Simulation summary

Formula	Symmetry	System	Theory	Remark	Result
CdS	P63mc	wurtzite structure, in shear on (0001) along [2-1-10], other stresses relaxed	r²SCAN	-	energy increase ΔE relative to the unsheared crystal at 21% shear strain 47.5 meV/atom; energy increase ΔE relative to the unsheared crystal at 24.5% shear strain 62.4 meV/atom; energy increase ΔE relative to the unsheared crystal at 28% shear strain 78.0 meV/atom; energy increase ΔE relative to the unsheared crystal at 29.8% shear strain 85.9 meV/atom; energy increase ΔE relative to the unsheared crystal at 31.5% shear strain 93.5 meV/atom
strontium fluoride	Fm-3m, #225	cubic fluorite phase, [100] tensile loading, zero lateral and shear stresses	r²SCAN	past the first instability in r2SCAN	energy relative to the unstrained structure at 47.5% tensile strain 953.2 meV/atom; energy relative to the unstrained structure at 50% tensile strain 1038.8 meV/atom; energy relative to the unstrained structure at 52.5% tensile strain 1125.6 meV/atom; energy relative to the unstrained structure at 55% tensile strain 1213.2 meV/atom; energy relative to the unstrained structure at 57.5% tensile strain 1301.5 meV/atom; energy relative to the unstrained structure at 60% tensile strain 1390.0 meV/atom
dititanium nitride	P42/mnm, #136	anti-rutile-type structure, in tension along [100], other stresses relaxed	r²SCAN	-	energy relative to the unstrained structure at 15% tensile strain 142.9 meV/atom; energy relative to the unstrained structure at 17.5% tensile strain 188.0 meV/atom; energy relative to the unstrained structure at 20% tensile strain 235.6 meV/atom; energy relative to the unstrained structure at 22.5% tensile strain 285.2 meV/atom; energy relative to the unstrained structure at 25% tensile strain 336.0 meV/atom; energy relative to the unstrained structure at 27.5% tensile strain 387.4 meV/atom